When cubic YRh4Sn (space group F-43m) is calculated with r²SCAN, the n(Y 4d) per atom summed over filled states is 2.2, the centroid of the occupied Y 4d PDOS (EF = 0) is -2.57 eV, the n(Rh 4d) per atom summed over filled states is 8.3, the centroid of the occupied Rh 4d PDOS (EF = 0) is -2.46 eV, the n(Sn 5s) per atom summed over filled states is 1.4 and the centroid of the occupied Sn 5s PDOS (EF = 0) is -7.86 eV. We ran r²SCAN on orthorhombic VPdSi (space group Pnma) and found that its n(V 3d) per atom summed over filled states is 3.9, its centroid of the occupied V 3d PDOS (EF = 0) is -1.71 eV, its n(Pd 4d) per atom summed over filled states is 9.2, its centroid of the occupied Pd 4d PDOS (EF = 0) is -4.59 eV, its n(Si 3p) per atom summed over filled states is 3.1 and its centroid of the occupied Si 3p PDOS (EF = 0) is -4.01 eV. We ran r²SCAN on tetragonal Fr2Th(AsO4)2 (space group I4_1/amd) and found that its n(Th 6d) per atom summed over filled states is 1.3, its occupied Th 6d band center relative to the valence band maximum is -2.85 eV, its n(Th 5f) per atom summed over filled states is 0.6, its occupied Th 5f band center relative to the valence band maximum is -1.74 eV, its n(As 4s) per atom summed over filled states is 0.5 and its occupied As 4s band center relative to the valence band maximum is -7.64 eV. We ran r²SCAN on tetragonal MgCu4ZnIn2 (space group P4/mmm) and found that its n(Cu 3d) per atom summed over filled states is 9.8, its centroid of the occupied Cu 3d PDOS (EF = 0) is -3.62 eV, its n(Zn 3d) per atom summed over filled states is 10, its centroid of the occupied Zn 3d PDOS (EF = 0) is -7.97 eV, its n(In 5s) per atom summed over filled states is 1.4 and its centroid of the occupied In 5s PDOS (EF = 0) is -6.69 eV. When trigonal TlAgThBr6 (space group P-31c) is calculated with r2SCAN+rVV10, the n(Tl 6s) per atom summed over filled states is 2.0, the occupied Tl 6s band center relative to the valence band maximum is -3.68 eV, the n(Tl 6p) per atom summed over filled states is 0.8, the n(Ag 4d) per atom summed over filled states is 9.9, the occupied Ag 4d band center relative to the valence band maximum is -2.07 eV and the n(Th 6d) per atom summed over filled states is 2.1. We ran r²SCAN on SrAg2Si2 (space group I4/mmm) and found that its n(Ag 4d) per atom summed over filled states is 9.8, its centroid of the occupied Ag 4d PDOS (EF = 0) is -5.24 eV, its n(Si 3p) per atom summed over filled states is 3.4 and its centroid of the occupied Si 3p PDOS (EF = 0) is -2.79 eV. We ran r2SCAN+rVV10 on monoclinic K5CaTaP4 (space group Cc) and found that its n(K 3p) per atom summed over filled states is 6.0, its occupied K 3p band center relative to the valence band maximum is -14.18 eV, its n(Ta 5d) per atom summed over filled states is 3.9, its n(P 3p) per atom summed over filled states is 4.5 and its occupied P 3p band center relative to the valence band maximum is -1.16 eV. When tetragonal RbTlGeI4 (space group I4mm) is calculated with r2SCAN+rVV10, the n(Rb 4p) per atom summed over filled states is 6.0, the occupied Rb 4p band center relative to the valence band maximum is -11.21 eV, the n(Tl 6s) per atom summed over filled states is 2.0, the occupied Tl 6s band center relative to the valence band maximum is -5.30 eV, the n(Tl 6p) per atom summed over filled states is 0.8 and the n(Ge 4s) per atom summed over filled states is 1.9.